rhombohedral AsCdISr (R-3m, no. 166) by r²SCAN+D3(BJ) => hole effective mass (harmonic mean over directions) 0.338 m_e
trigonal AlIn2N6Sc3 (P-3m1, no. 164) by TASK => hole effective mass (harmonic mean over directions) 0.649 m_e
monoclinic CsIn2KO2 (Cm, no. 8) by SOGGA => hole effective mass (harmonic mean over directions) 1.143 m_e
tetragonal Al2CS (I-42d, no. 122) by r2SCAN (remark: doubtful) => hole effective mass (harmonic mean over directions) 0.519 m_e
hexagonal Li3P by vdW-DF-cx => hole effective mass (harmonic mean over directions) 0.664 m_e
orthorhombic P2Se5 (Fdd2, no. 43) by LDA => hole effective mass (harmonic mean over directions) 1.077 m_e
monoclinic Ag4PbS6Si (Cm, no. 8) by HSE06 => hole effective mass (harmonic mean over directions) 0.982 m_e, alloy formation enthalpy from the Cmc21 parent compounds Ag2PbS3 and Ag2SiS3 1.338 meV/atom
monoclinic Cu2O4SiZn (C2/m, no. 12) by LDA (remark: doubtful) => hole effective mass (harmonic mean over directions) 2.023 m_e
hexagonal BaCdOSe (P6_3mc, no. 186) by r2SCAN => hole effective mass (harmonic mean over directions) 0.474 m_e
LiInO2 (I-42d) by MGGAC (remark: doubtful) => hole effective mass (harmonic mean over directions) 0.983 m_e
trigonal S6SnTiZr (P3m1, no. 156) by rVV10 => hole effective mass (harmonic mean over directions) 0.747 m_e
LaGeN2F (Cmcm) by r2SCAN => hole effective mass (harmonic mean over directions) 0.843 m_e, highest Γ-point phonon frequency of the simulation cell 978.5 1/cm
rhombohedral BeSe5Zn4 (R3m, no. 160) by PBEsol => hole effective mass (harmonic mean over directions) 0.271 m_e, polycrystalline shear modulus in the Voigt-Reuss-Hill approximation 31.27 GPa, Hill Young's modulus E_H 81.25 GPa, elastic stiffness constant C11 113.5 GPa, elastic stiffness constant C12 45.79 GPa
orthorhombic MoSSe3W (Pmn2_1, no. 31) by TASK => hole effective mass (harmonic mean over directions) 0.843 m_e
tetragonal AlAs2GaO8 (I-4m2, no. 119) by PBEsol => hole effective mass (harmonic mean over directions) 1.812 m_e, highest Γ-point phonon frequency of the simulation cell 900.6 1/cm
trigonal BaCu2Te2 (P-3m1, no. 164) by r2SCAN => hole effective mass (harmonic mean over directions) 0.249 m_e
MgBe2Zn2S5 (R3m) by r2SCAN => hole effective mass (harmonic mean over directions) 0.565 m_e
tetragonal CuInMgS4Zn (I-4, no. 82) by PBEsol => hole effective mass (harmonic mean over directions) 0.448 m_e, polycrystalline shear modulus in the Voigt-Reuss-Hill approximation 25.07 GPa, Hill Young's modulus E_H 67.34 GPa, highest Γ-point phonon frequency of the simulation cell 350.7 1/cm, alloy formation enthalpy from the I-42m parent compounds Mg2CuInS4 and Zn2CuInS4 0.695 meV/atom, polycrystalline Poisson's ratio ν (Hill average) 0.343
trigonal SnTe2Zn (P3m1, no. 156) by MVS => hole effective mass (harmonic mean over directions) 0.311 m_e
tetragonal Au4BaO4Sr (I-4m2, no. 119) by SCAN+rVV10 => hole effective mass (harmonic mean over directions) 0.350 m_e
orthorhombic Al3As3Ga2Sb2 (Imm2, no. 44) by PBEsol => hole effective mass (harmonic mean over directions) 0.140 m_e, polycrystalline shear modulus in the Voigt-Reuss-Hill approximation 35.10 GPa, Hill Young's modulus E_H 88.69 GPa, polycrystalline Poisson's ratio ν (Hill average) 0.263, empirically estimated Vickers hardness 5.301 GPa
Na3AsSe4 (I-43m) by TASK => hole effective mass (harmonic mean over directions) 0.865 m_e
monoclinic Ag2S2SeSiTeZn (Cm, no. 8) by HSE06 => hole effective mass (harmonic mean over directions) 0.574 m_e, alloy formation enthalpy from the Fmm2 parent compounds Ag2ZnSiS2Se2 and Ag2ZnSiS2Te2 -1.127 meV/atom
tetragonal MoO6Sc2 (I-42m, no. 121) by r2SCAN => hole effective mass (harmonic mean over directions) 1.924 m_e